{"formula": "(010) In2AlNP2 surface", "sg": "Imm2", "case": "slab thickness = 7.9 Å", "xc": "HLE16", "theoretical energy band gap [eV]": 0.69}
{"formula": "(100) Ru2Si surface", "sg": "C2/m", "case": "slab thickness = 14.6 Å", "xc": "HSE06", "electronic DOS in a window of about ±0.2 eV centered on the Fermi energy [states/eV per atom]": 0.473}
{"formula": "ZrSe2I2", "sg": "C2/m", "case": "sheet, number of layers: 2", "xc": "HSE03+SOC", "IP [eV]": 6.05}
{"formula": "Ti2NbMo3", "sg": "Amm2", "case": "(010) surface, 6.5 Å film", "xc": "PBEsol", "E_surf [J/m²]": 2.68}
{"formula": "(11-20) YTlSeTe surface", "sg": "P-6m2", "case": "slab thickness = 6.3 Å", "xc": "HSE06", "theoretical energy band gap [eV]": 2.01}
{"formula": "(10-10) Sc2TiB6 surface", "sg": "P6/mmm", "case": "slab thickness = 18.5 Å", "xc": "r²SCAN+D3(BJ)-ATM", "E_vac − EF [eV]": 3.63}
{"formula": "(101) Hf4NiAl surface", "sg": "P4/mcc", "case": "slab thickness = 8.1 Å", "xc": "r²SCAN+rVV10", "remark": "doubtful: it includes the strain energy of another functional's geometry", "E_surf [J/m²]": 2.17}
{"formula": "KNa2BiBr6", "sg": "R3", "case": "neutral sodium vacancy (site 2 of 2), 30-site supercell", "xc": "PBEsol", "total spin magnetic moment of the cell [Bohr magnetons]": 1, "largest on-site spin moment [Bohr magnetons]": 0.088}